Simulation summary

formula	symmetry	case	functional	result
GeSiCSn	R3m	-	rVV10	density of states within about 0.2 eV of the Fermi energy 0.393 states/eV per atom; avg. Fermi velocity v_F 7.677 10⁵ m/s
InGa4PSb4	R3m	+2% biaxial strain in the (10-10) plane	PET-OMat-S (machine-learned potential)	strain energy per atom 6.308 meV atom⁻¹; half-trace of the in-plane stress tensor (compression negative) 1.685 GPa
Li2Ni2TeO6	C2/m	-	PBE+U	a 5.286 Å; b 8.942 Å; lattice parameter c 5.238 Å; lattice angle β of the conventional cell 110.1 degrees
NbWS2Se2	P-6m2	at 1.5 GPa	PBE+D3(BJ)	volumetric change -2.639 %